{"compound": "β-Si3N4 (0001) facet functionalized with NH2 at 6.0/nm² and NH at 6.0/nm²", "system": "N atom (in Cl3H3MoN2; bonded to H, N and Mo) of the adsorbed product of the step N-MoCl4* + N2H4 → N-MoCl3(NHNH2)* + HCl (earlier: MoCl5 binds at N-H and loses Cl as HCl), at a coverage of 0.67/nm²", "method": "r2SCAN on r2SCAN+rVV10 geometries", "remark": "the product may have lower forms", "initial-state Bader charge of N (no core hole) [e]": -0.84, "Q_Bader of N (final state, incl. core-hole charge) [e]": -0.90, "ΔN_Bader of the adsorbate (core-hole state minus ground state, overestimates charge transfer)": 0.27}